{"formula": "Ac1 Np2 O9 Rb3", "sg": "P-3m1", "xc": "DFT-r2SCAN", "net spin moment [Bohr magnetons per atom]": 0.00}
{"formula": "RbSr2NpO6", "sg": "P21/c", "xc": "DFT-r2SCAN", "average QTAIM charge of Rb [e]": 0.85, "average QTAIM charge of Sr [e]": 1.63, "average QTAIM charge of Np [e]": 2.89, "average QTAIM charge of O [e]": -1.17}
{"formula": "Li2 Se3 U1", "sg": "C2/m", "xc": "DFT-r2SCAN", "partial DOS of U 6d states at EF per eV and U atom": 0.059, "partial DOS of U 5f states at EF per eV and U atom": 0.81, "partial DOS of Se 4p states at EF per eV and Se atom": 0.038}
{"formula": "Sr3Ni4Cu4", "sg": "I-43m", "xc": "DFT-r2SCAN", "ΔEf [eV/atom]": 0.00}